First-principles data

With HSE06, we obtain for PdRh5Mn6 in Cmmm a magnetic moment of 2.4 μB/atom. With PBEsol, we obtain for a slab cut parallel to the (001) plane of CoFe2 (slab thickness ca. 12 Å, Miller indices {110} referred to the underlying cubic lattice) a magnetic moment of 2.3 μB/atom.